Relaxed structures from a DFT study of interstitial O near the interface of orthorhombic Hf0.5Zr0.5O2(100) on amorphous SiO2

They can include metastable forms and reference structures, such as a clean host or a free molecule. Learned potentials proposed many of the starting structures, and made any amorphous part.

A periodic cell (Hf25O175Si37Zr25, charge -2), relaxed in r2SCAN:
262
Lattice="11.3069 0 0 0.0483 11.343 0 0 0 25.8547" pbc="T T T"
O 7.252 9.098 0.007
O 5.105 10.056 0.045
O 10.721 10.525 0.044
O 6.701 1.019 0.221
O 2.979 6.032 0.177
O 5.835 7.224 0.22
O 9.257 1.929 0.294
O 0.264 6.706 0.374
O 2.388 11.022 0.396
O 4.793 4.03 0.469
Zr 2.358 1.813 0.858
Zr 11.267 8.691 0.931
Zr 9.061 4.099 0.985
Hf 1.056 4.935 0.955
Hf 7.915 7.468 1.059
Hf 3.454 9.57 1.298
Zr 6.798 10.613 1.328
Hf 10.467 0.684 1.405
Hf 5.854 2.697 1.415
Zr 4.74 5.765 1.353
O 4.178 1.505 1.806
O 10.928 3.601 1.795
O 6.713 5.939 1.946
O 1.84 8.424 1.893
O 8.735 10.855 1.861
O 2.018 3.415 2.443
O 0.932 1.087 2.509
O 7.65 3.225 2.469
O 4.222 7.878 2.537
O 9.755 7.886 2.467
O 5.225 10.145 2.519
O 8.978 5.405 2.636
O 11.04 10.2 2.619
O 3.223 5.583 2.678
O 6.41 1.03 2.821
O 7.338 8.726 2.759
O 0.703 6.068 2.957
O 5.254 3.974 3.051
O 2.946 10.667 3.073
O 9.789 1.636 3.192
Zr 2.4 7.317 3.526
Zr 0.25 2.853 3.625
Zr 9.257 9.644 3.571
Zr 4.585 0.529 3.687
Zr 7.105 5.037 3.69
Hf 10.254 6.336 3.915
Hf 5.609 8.573 3.947
Hf 7.954 1.744 4.026
Hf 3.394 4.071 4.014
Hf 1.163 10.882 3.985
O 3.442 1.984 4.494
O 5.809 6.509 4.457
O 1.208 8.761 4.497
O 8.046 11.024 4.538
O 10.339 4.213 4.567
O 9.53 8.086 5.033
O 0.482 1.282 5.079
O 7.295 3.484 5.112
O 2.73 5.802 5.132
O 5.026 10.313 5.075
O 8.458 5.808 5.221
O 3.904 8.072 5.211
O 10.682 10.374 5.235
O 1.659 3.548 5.262
O 6.127 1.253 5.375
O 6.929 8.765 5.645
O 4.675 4.236 5.737
O 0.13 6.505 5.72
O 2.437 11.067 5.729
O 9.138 1.975 5.813
Zr 4.56 6.33 6.237
Zr 0.053 8.6 6.22
Zr 2.285 1.795 6.299
Zr 9.125 4.059 6.284
Zr 6.847 10.845 6.272
Hf 10.362 0.604 6.605
Hf 1.337 5.143 6.632
Hf 8.12 7.406 6.562
Hf 3.625 9.664 6.597
Hf 5.856 2.862 6.673
O 6.417 6.212 7.106
O 1.909 8.525 7.121
O 4.12 1.729 7.212
O 10.945 3.954 7.198
O 8.668 10.818 7.185
O 0.809 1.115 7.638
O 9.868 7.95 7.642
O 3.132 5.644 7.701
O 5.384 10.221 7.679
O 7.617 3.425 7.757
O 8.777 5.68 7.838
O 4.272 7.968 7.847
O 11.033 10.197 7.819
O 6.517 1.149 8.008
O 1.982 3.379 7.958
O 7.494 8.56 8.318
O 5.231 3.946 8.442
O 0.74 6.262 8.352
O 3.047 10.798 8.384
O 9.757 1.736 8.46
Zr 6.933 5.223 8.896
Zr 2.494 7.427 8.856
Zr 9.206 9.736 8.873
Zr 4.728 0.632 8.964
Zr 0.163 2.882 8.961
Hf 1.197 10.834 9.138
Hf 10.196 6.432 9.165
Hf 3.408 4.051 9.333
Hf 5.685 8.712 9.277
Hf 7.918 1.936 9.353
O 5.68 6.614 9.687
O 1.208 8.774 9.653
O 10.296 4.368 9.831
O 3.513 1.97 9.998
O 8.271 11.28 9.985
O 0.608 1.209 10.15
O 9.6 8.161 10.237
O 2.716 5.83 10.267
O 5.137 10.461 10.285
O 7.284 3.717 10.441
O 8.396 5.995 10.396
O 10.7 10.386 10.358
O 3.88 8.21 10.549
O 1.584 3.554 10.645
O 6.177 1.465 10.657
O 7.016 8.96 10.941
O 11.305 6.563 11.022
O 4.642 4.302 11.067
O 2.263 10.851 11.136
O 9.155 2.226 11.164
Zr 4.456 6.41 11.447
Zr 0.142 8.68 11.438
Zr 2.173 1.57 11.522
Zr 9.038 4.3 11.491
Hf 10.003 0.437 11.658
Zr 6.752 10.976 11.686
Hf 8.24 7.58 11.823
Hf 1.229 5.286 11.851
Hf 5.909 3.066 12.113
O 6.392 6.39 12.164
O 1.832 8.254 12.306
Hf 3.37 9.522 12.284
O 10.861 4.022 12.527
O 0.26 1.508 12.649
O 8.481 11.129 12.603
O 2.996 5.84 12.845
O 9.888 8.22 12.885
O 10.994 10.364 12.936
O 3.48 1.039 12.981
O 8.789 5.841 12.99
O 5.164 10.413 13.105
O 6.096 1.294 13.168
O 4.624 7.762 13.193
O 1.894 3.314 13.281
O 7.458 3.833 13.252
Si 0.279 2.909 13.427
O 7.296 8.32 13.529
O 4.547 3.469 13.602
Si 6.118 7.264 13.57
Si 4.794 0.53 13.792
O 0.784 5.89 13.785
Si 10.336 9.326 14.004
Si 7.832 5.183 14.145
O 2.714 9.901 14.162
Si 2.262 6.165 14.327
Si 3.166 3.557 14.387
O 6.516 6.059 14.632
O 0.301 8.773 14.825
O 11.051 2.76 14.899
O 9.203 9.656 15.116
O 2.882 4.931 15.187
O 2.522 7.485 15.203
Si 1.876 8.979 15.168
O 4.749 0.69 15.425
O 2.865 2.399 15.487
O 8.744 5.007 15.469
O 0.379 0.352 15.949
Si 11.098 1.828 16.215
Si 4.105 1.866 16.369
O 9.561 7.397 16.408
O 5.091 3.166 16.532
O 9.553 1.617 16.646
Si 9.23 8.981 16.603
Si 9.454 5.811 16.693
O 1.791 9.608 16.687
O 10.849 5.069 17.065
Si 0.551 10.554 17.124
O 0.584 2.694 17.331
O 7.534 3.109 17.34
O 7.804 9.147 17.41
O 10.456 9.738 17.371
Si 6.061 3.596 17.753
O 3.661 1.457 17.879
Si 8.739 2.218 17.9
Si 11.132 3.875 18.144
O 6.104 5.179 18.133
O 8.646 5.628 18.059
O 0.778 0.088 18.459
O 8.113 0.997 18.735
O 9.776 3.162 18.727
Si 7.1 8.925 18.888
O 5.586 2.755 19.047
Si 7.361 5.824 18.974
O 5.49 9.088 19.169
Si 4.252 1.889 19.348
O 7.325 7.39 19.305
O 0.707 4.398 19.365
O 1.299 6.963 19.684
O 7.835 9.965 19.88
Si 8.466 0.077 20.016
O 0.621 9.456 19.979
Si 0.344 11.03 19.954
O 4.647 0.549 20.125
O 10.089 11.276 20.132
O 7.554 5.007 20.343
O 3.342 2.734 20.398
Si 1.272 5.5 20.384
O 3.113 8.769 20.417
Si 1.563 8.31 20.554
Si 4.721 8.825 20.608
O 2.79 5.196 20.808
O 1.04 0.54 21.075
O 5.184 4.395 21.25
O 7.955 0.839 21.317
O 5.218 7.458 21.315
Si 3.65 3.988 21.423
Si 4.647 0.196 21.717
Si 6.709 4.64 21.673
O 0.408 5.557 21.747
O 5.105 9.987 21.672
O 1.012 8.064 22.054
O 7.315 3.268 22.25
O 3.224 0.384 22.394
O 5.689 1.154 22.504
Si 7.219 1.674 22.455
Si 1.649 0.711 22.565
O 6.746 5.88 22.713
Si 5.586 7.02 22.847
Si 0.566 6.731 22.881
O 3.375 3.761 22.998
O 1.419 2.225 23.081
O 4.311 6.362 23.591
O 1.053 11.041 23.613
O 10.495 6.694 23.696
O 6.037 8.329 23.68
O 8.008 1.387 23.83
O 1.802 6.511 23.873
Si 2.52 2.906 24.092
Si 3.164 6.863 24.655
O 3.343 1.8 24.907
O 3.778 8.305 25.158
Si 5.605 8.622 25.233
Si 0.981 10.813 25.235
Si 7.86 1.888 25.337
Si 10.168 6.38 25.28
O 1.199 9.141 25.283
O 1.85 3.641 25.421
O 10.643 4.73 25.528
O 7.338 3.38 25.69
O 9.598 7.935 25.742
O 0.606 1.161 25.777
O 8.602 5.836 25.782

A periodic cell (Hf25O175Si37Zr25), relaxed in r2SCAN:
262
Lattice="11.3069 0 0 0.0483 11.343 0 0 0 25.8547" pbc="T T T"
O 9.69 7.987 0.008
O 2.813 6.031 0.051
O 11.308 10.202 0.106
O 6.764 1.086 0.174
O 4.671 7.813 0.174
O 9.347 1.887 0.274
O 0.352 6.764 0.259
O 7.158 8.783 0.269
O 4.878 4.193 0.426
O 2.579 11.114 0.597
Zr 2.421 1.874 0.932
Zr 9.104 4.127 0.947
Hf 1.068 4.967 0.951
Zr 4.592 5.955 1.235
Zr 11.338 8.54 1.228
Hf 3.628 9.504 1.313
Zr 6.88 10.716 1.279
Hf 10.56 0.572 1.364
Hf 5.9 2.815 1.355
Hf 8.22 7.41 1.391
O 8.844 10.708 1.686
O 4.266 1.636 1.819
O 10.911 3.714 1.839
O 6.538 6.254 1.828
O 1.952 8.436 1.855
O 7.686 3.342 2.419
O 0.962 1.102 2.486
O 2.009 3.443 2.462
O 5.369 10.131 2.46
O 3.194 5.61 2.604
O 8.863 5.635 2.582
O 9.903 7.935 2.566
O 6.525 1.041 2.739
O 4.219 7.93 2.725
O 11.075 10.23 2.7
O 0.69 6.197 2.905
O 5.298 4.016 3.041
O 7.502 8.699 2.977
O 9.806 1.607 3.08
O 3.067 10.689 3.111
Zr 0.255 2.852 3.622
Zr 7.042 5.13 3.647
Zr 2.446 7.35 3.643
Zr 4.667 0.575 3.669
Zr 9.296 9.721 3.713
Hf 7.997 1.834 4.002
Hf 3.429 4.095 3.998
Hf 10.299 6.323 4.016
Hf 5.696 8.611 4.012
Hf 1.264 10.912 4.008
O 3.493 2.007 4.468
O 10.333 4.26 4.507
O 5.849 6.551 4.493
O 1.261 8.807 4.495
O 8.103 11.118 4.521
O 0.514 1.302 5.054
O 7.317 3.578 5.057
O 2.773 5.823 5.101
O 9.585 8.116 5.062
O 5.084 10.365 5.065
O 1.684 3.574 5.241
O 8.48 5.851 5.228
O 6.177 1.322 5.319
O 3.96 8.099 5.295
O 10.739 10.402 5.278
O 4.689 4.268 5.72
O 0.202 6.537 5.707
O 6.985 8.836 5.704
O 2.476 11.1 5.747
O 9.181 2.03 5.758
Zr 2.318 1.827 6.306
Zr 9.115 4.104 6.303
Zr 4.589 6.356 6.302
Zr 0.09 8.648 6.279
Zr 6.869 10.924 6.304
Hf 10.38 0.651 6.626
Hf 8.144 7.441 6.606
Hf 3.668 9.702 6.633
Hf 5.868 2.906 6.665
Hf 1.371 5.148 6.659
O 6.445 6.249 7.119
O 1.939 8.574 7.137
O 4.156 1.752 7.193
O 10.962 3.989 7.167
O 8.698 10.847 7.179
O 0.837 1.147 7.615
O 7.634 3.454 7.727
O 3.15 5.676 7.696
O 9.911 7.97 7.652
O 5.428 10.253 7.682
O 11.051 10.234 7.838
O 8.796 5.708 7.855
O 4.291 8.001 7.886
O 6.55 1.178 7.978
O 2.006 3.41 7.95
O 0.76 6.279 8.348
O 7.531 8.571 8.348
O 9.776 1.771 8.432
O 5.246 3.975 8.427
O 3.082 10.834 8.396
Zr 6.954 5.244 8.929
Zr 2.515 7.453 8.895
Zr 9.231 9.757 8.902
Zr 4.767 0.662 8.98
Zr 0.189 2.906 8.967
Hf 10.223 6.445 9.197
Hf 1.231 10.844 9.156
Hf 5.714 8.727 9.307
Hf 7.945 1.952 9.363
Hf 3.434 4.061 9.364
O 5.702 6.629 9.695
O 1.212 8.784 9.659
O 10.314 4.378 9.831
O 3.543 1.991 10.002
O 8.296 11.299 9.983
O 0.649 1.234 10.116
O 2.734 5.846 10.271
O 9.617 8.179 10.251
O 5.163 10.485 10.279
O 7.308 3.725 10.424
O 8.419 6.004 10.419
O 10.725 10.405 10.378
O 6.198 1.479 10.639
O 1.611 3.566 10.646
O 3.901 8.231 10.562
O 11.323 6.571 11.033
O 7.033 8.974 10.961
O 4.669 4.323 11.062
O 2.261 10.85 11.137
O 9.172 2.229 11.159
Zr 2.191 1.567 11.531
Zr 9.047 4.306 11.514
Zr 4.461 6.432 11.468
Zr 0.153 8.694 11.469
Hf 10 0.431 11.684
Zr 6.753 10.983 11.703
Hf 1.239 5.287 11.872
Hf 8.251 7.586 11.857
Hf 5.908 3.067 12.123
O 6.396 6.413 12.169
O 1.849 8.249 12.306
Hf 3.37 9.537 12.333
O 10.873 4.013 12.526
O 0.282 1.496 12.606
O 8.478 11.132 12.617
O 3.016 5.824 12.857
O 9.904 8.21 12.903
O 3.481 0.982 12.983
O 8.786 5.833 13.019
O 10.988 10.357 12.97
O 5.193 10.401 13.121
O 6.094 1.29 13.153
O 7.447 3.836 13.243
O 4.623 7.777 13.202
O 1.89 3.285 13.294
Si 0.276 2.88 13.417
O 4.528 3.428 13.585
Si 6.116 7.276 13.587
O 7.304 8.32 13.552
Si 4.809 0.518 13.807
O 0.803 5.871 13.796
Si 10.349 9.304 14.043
Si 7.808 5.178 14.164
O 2.716 9.88 14.197
Si 2.282 6.135 14.347
Si 3.162 3.516 14.405
O 6.485 6.053 14.631
O 10.984 2.647 14.849
O 0.319 8.729 14.835
O 2.889 4.893 15.198
O 2.551 7.453 15.214
Si 1.889 8.938 15.2
O 9.215 9.617 15.154
O 4.776 0.683 15.432
O 2.861 2.348 15.49
O 8.674 4.978 15.507
O 0.335 0.239 15.964
Si 11.027 1.711 16.166
Si 4.106 1.841 16.385
O 9.514 7.345 16.442
O 5.051 3.171 16.542
O 9.478 1.522 16.585
Si 9.216 8.935 16.642
Si 9.412 5.76 16.733
O 1.8 9.542 16.722
O 10.807 4.983 17.02
Si 0.549 10.471 17.163
O 0.533 2.578 17.258
O 7.496 3.071 17.306
O 7.792 9.138 17.445
O 10.461 9.65 17.418
Si 6.045 3.599 17.747
Si 8.682 2.143 17.844
O 3.688 1.409 17.894
Si 11.09 3.762 18.064
O 6.119 5.177 18.133
O 8.664 5.575 18.14
O 0.854 11.316 18.512
O 8.049 0.927 18.681
O 9.741 3.063 18.67
Si 7.066 8.908 18.909
Si 7.352 5.809 19.017
O 5.572 2.781 19.057
O 5.444 9.04 19.17
O 0.723 4.249 19.253
O 7.319 7.379 19.326
Si 4.269 1.874 19.356
O 1.214 6.854 19.591
O 7.749 9.963 19.928
Si 8.425 0.06 19.988
Si 0.301 10.935 19.987
O 0.547 9.357 20.092
O 10.046 11.215 20.08
O 4.745 0.566 20.151
Si 1.105 5.391 20.292
O 3.302 2.693 20.381
O 7.468 5.033 20.424
O 3.051 8.629 20.366
Si 1.506 8.16 20.518
Si 4.649 8.767 20.582
O 2.552 5.105 20.934
O 0.954 0.446 21.145
O 5.039 4.46 21.192
O 7.98 0.906 21.265
O 5.195 7.439 21.339
Si 3.542 3.944 21.42
O 0.028 5.441 21.513
Si 4.664 0.16 21.722
Si 6.555 4.624 21.691
O 4.964 9.918 21.679
O 1.016 7.779 22.015
O 3.241 0.484 22.346
O 7.118 3.237 22.272
Si 7.216 1.643 22.446
Si 1.662 0.677 22.57
O 5.758 0.968 22.593
Si 0.363 6.47 22.728
O 6.532 5.792 22.826
Si 5.457 7.006 22.876
O 3.386 3.68 23.016
O 1.379 2.169 23.141
O 4.083 6.547 23.592
O 1.555 5.876 23.658
O 10.374 6.705 23.653
O 1.24 10.949 23.674
O 8.103 1.415 23.785
O 6.046 8.237 23.773
Si 2.502 2.867 24.116
Si 2.712 6.702 24.437
O 2.059 8.229 24.385
O 3.35 1.789 24.951
O 2.434 9.328 25.244
Si 7.96 1.913 25.29
Si 10.175 6.441 25.256
Si 5.765 8.743 25.269
Si 1.37 10.879 25.292
O 1.844 3.592 25.479
O 10.664 4.791 25.526
O 7.451 3.415 25.635
O 5.225 10.211 25.697
O 0.691 1.093 25.771
O 8.625 5.906 25.815

A periodic cell (Hf25O175Si37Zr25, charge +1, net moment 1 μB), relaxed in r2SCAN:
262
Lattice="11.3069 0 0 0.0483 11.343 0 0 0 25.8547" pbc="T T T"
O 11.031 10.376 0.042
O 2.833 5.956 0.059
O 6.725 1.084 0.169
O 4.712 7.743 0.208
O 9.292 1.914 0.286
O 0.31 6.758 0.345
O 7.157 8.824 0.285
O 2.364 10.795 0.306
O 4.864 4.167 0.41
Zr 9.092 4.135 0.946
Zr 2.411 1.855 0.97
Hf 1.058 4.953 0.982
Zr 11.306 8.659 1.134
Zr 4.62 5.91 1.269
Zr 6.854 10.732 1.294
Hf 10.464 0.656 1.442
Hf 5.894 2.814 1.361
Hf 8.234 7.424 1.391
Hf 3.615 9.54 1.371
O 8.792 10.768 1.749
O 4.253 1.589 1.789
O 10.899 3.682 1.836
O 6.559 6.253 1.832
O 1.924 8.429 1.755
O 2.018 3.434 2.445
O 7.682 3.35 2.428
O 0.951 1.107 2.478
O 9.943 7.955 2.529
O 5.361 10.139 2.49
O 3.19 5.616 2.61
O 8.874 5.648 2.578
O 4.17 7.969 2.736
O 11.055 10.257 2.669
O 6.495 1.068 2.751
O 0.702 6.124 2.937
O 5.284 4.045 3.012
O 7.507 8.684 2.982
O 3.026 10.743 3.004
O 9.789 1.638 3.133
Zr 0.258 2.883 3.648
Zr 2.405 7.339 3.627
Zr 4.668 0.587 3.697
Zr 7.056 5.142 3.654
Zr 9.283 9.72 3.721
Hf 7.965 1.848 4.035
Hf 3.429 4.115 4.013
Hf 10.298 6.334 4.013
Hf 5.687 8.604 4.026
Hf 1.238 10.925 4.007
O 3.491 2.025 4.451
O 10.325 4.269 4.511
O 5.835 6.551 4.478
O 1.255 8.824 4.459
O 8.09 11.123 4.526
O 0.504 1.316 5.048
O 9.579 8.122 5.05
O 7.295 3.591 5.065
O 2.764 5.843 5.101
O 5.065 10.371 5.061
O 1.683 3.587 5.236
O 8.478 5.859 5.222
O 6.164 1.327 5.323
O 3.965 8.105 5.303
O 10.739 10.414 5.265
O 4.678 4.274 5.715
O 0.202 6.555 5.7
O 6.975 8.841 5.701
O 2.488 11.11 5.7
O 9.16 2.04 5.773
Zr 2.312 1.835 6.311
Zr 9.106 4.115 6.319
Zr 4.58 6.368 6.313
Zr 0.083 8.655 6.282
Zr 6.863 10.926 6.317
Hf 10.367 0.661 6.636
Hf 8.135 7.447 6.612
Hf 3.659 9.707 6.637
Hf 5.856 2.917 6.682
Hf 1.364 5.163 6.667
O 6.44 6.254 7.113
O 1.93 8.584 7.122
O 4.146 1.758 7.186
O 10.956 4 7.163
O 8.691 10.851 7.173
O 0.835 1.152 7.607
O 9.908 7.977 7.643
O 7.628 3.462 7.732
O 3.143 5.685 7.695
O 5.42 10.256 7.682
O 11.042 10.244 7.833
O 1.999 3.418 7.946
O 8.789 5.717 7.853
O 4.28 8.009 7.888
O 6.54 1.186 7.976
O 0.754 6.289 8.344
O 7.525 8.577 8.341
O 9.773 1.776 8.428
O 5.236 3.982 8.424
O 3.07 10.846 8.38
Zr 6.949 5.25 8.939
Zr 2.511 7.459 8.903
Zr 9.223 9.762 8.909
Zr 4.76 0.666 8.988
Zr 0.185 2.914 8.973
Hf 10.219 6.45 9.201
Hf 1.224 10.852 9.16
Hf 5.708 8.731 9.314
Hf 7.94 1.956 9.371
Hf 3.425 4.064 9.375
O 1.207 8.794 9.649
O 5.697 6.634 9.692
O 10.311 4.385 9.828
O 3.534 1.994 9.998
O 8.285 11.302 9.972
O 0.638 1.242 10.118
O 9.614 8.184 10.245
O 2.729 5.853 10.27
O 5.152 10.49 10.28
O 7.303 3.73 10.424
O 8.416 6.008 10.417
O 10.719 10.412 10.376
O 6.192 1.482 10.641
O 1.607 3.572 10.644
O 3.898 8.233 10.559
O 11.32 6.576 11.029
O 7.031 8.979 10.954
O 4.665 4.325 11.062
O 2.256 10.857 11.132
O 9.171 2.233 11.153
Zr 2.186 1.572 11.538
Zr 9.043 4.31 11.517
Zr 4.456 6.435 11.474
Zr 0.152 8.699 11.468
Hf 10.007 0.44 11.687
Zr 6.75 10.987 11.709
Hf 1.234 5.294 11.879
Hf 8.249 7.592 11.859
Hf 5.904 3.07 12.133
O 6.393 6.418 12.168
O 1.85 8.252 12.296
Hf 3.37 9.543 12.332
O 10.87 4.017 12.53
O 0.28 1.504 12.616
O 8.479 11.138 12.609
O 3.013 5.827 12.858
O 9.905 8.217 12.898
O 3.481 0.987 12.981
O 8.785 5.84 13.014
O 10.994 10.361 12.963
O 5.191 10.404 13.121
O 6.091 1.292 13.16
O 7.45 3.841 13.238
O 4.622 7.781 13.2
O 1.892 3.292 13.294
Si 0.278 2.89 13.428
O 7.302 8.328 13.546
O 4.528 3.435 13.59
Si 6.115 7.281 13.588
Si 4.805 0.519 13.814
O 0.802 5.877 13.799
Si 10.354 9.31 14.039
Si 7.811 5.183 14.163
O 2.715 9.886 14.19
Si 3.162 3.521 14.41
Si 2.282 6.139 14.351
O 6.492 6.059 14.631
O 0.323 8.734 14.829
O 11.004 2.667 14.868
O 9.22 9.63 15.145
O 2.889 4.898 15.202
O 2.556 7.459 15.211
Si 1.892 8.942 15.196
O 4.762 0.677 15.438
O 2.86 2.354 15.494
O 8.689 4.974 15.497
O 0.346 0.258 15.973
Si 11.048 1.734 16.188
Si 4.099 1.838 16.394
O 9.523 7.351 16.42
O 9.501 1.549 16.613
O 5.062 3.153 16.552
Si 9.223 8.938 16.628
Si 9.424 5.766 16.717
O 1.804 9.547 16.716
O 10.82 5 17.023
Si 0.551 10.473 17.155
O 0.555 2.599 17.283
O 7.505 3.073 17.344
O 7.797 9.139 17.424
O 10.464 9.651 17.414
Si 6.044 3.586 17.763
O 3.666 1.421 17.907
Si 8.708 2.164 17.876
Si 11.112 3.793 18.08
O 6.107 5.168 18.134
O 8.66 5.583 18.114
O 0.859 11.301 18.513
O 8.086 0.944 18.715
O 9.765 3.094 18.696
Si 7.09 8.91 18.893
Si 7.35 5.809 18.993
O 5.559 2.774 19.077
O 5.475 9.074 19.177
O 0.748 4.308 19.26
O 7.313 7.377 19.307
Si 4.251 1.871 19.37
O 1.314 6.898 19.648
O 7.806 9.941 19.911
Si 8.448 0.049 20.004
Si 0.32 10.946 19.993
O 10.071 11.234 20.131
O 4.691 0.548 20.163
O 0.574 9.375 20.167
Si 1.151 5.426 20.315
O 3.312 2.687 20.433
O 7.48 5.033 20.399
O 3.106 8.717 20.424
Si 1.578 8.207 20.573
Si 4.713 8.81 20.602
O 2.567 5.092 21.005
O 1.002 0.498 21.108
O 5.064 4.455 21.244
O 7.951 0.85 21.293
O 5.233 7.461 21.346
Si 3.569 3.933 21.469
O 0.055 5.519 21.519
Si 4.669 0.166 21.739
Si 6.599 4.627 21.682
O 5.074 9.944 21.707
O 1.137 7.819 22.097
O 7.187 3.248 22.255
O 3.237 0.381 22.407
Si 7.212 1.655 22.44
Si 1.669 0.684 22.547
O 5.716 1.061 22.586
Si 0.39 6.52 22.748
O 6.606 5.807 22.811
Si 5.521 7.005 22.865
O 1.408 2.166 23.149
O 3.42 3.662 23.075
O 4.14 6.487 23.557
O 1.122 10.98 23.645
O 1.554 5.897 23.704
O 10.395 6.718 23.667
O 8.078 1.414 23.794
O 6.045 8.231 23.803
Si 2.521 2.837 24.152
Si 2.81 6.559 24.433
O 2.547 8.271 24.715
O 1.256 8.584 24.714
O 3.304 1.708 24.991
Si 1.047 11.096 25.242
Si 7.914 1.926 25.287
Si 10.183 6.439 25.267
Si 5.753 8.717 25.305
O 1.878 3.569 25.514
O 10.669 4.784 25.528
O 7.412 3.427 25.644
O 5.138 10.163 25.733
O 0.605 1.245 25.804
O 8.634 5.916 25.817
O 9.683 8.009 25.826
